Calculated properties

Task: estimate the HISS result for an O vacancy near the interface of amorphous Al2O3 on amorphous SiO2 (3.7 Å into the amorphous Al2O3 from interface 1, at a site bonded to 3 Al) (remark: one site in one model; a metastable level in HSE06; the same calculation in HSE06 missed its lab check).
Answer: (+1/0) charge transition level above the VBM of amorphous Al2O3 3.24 eV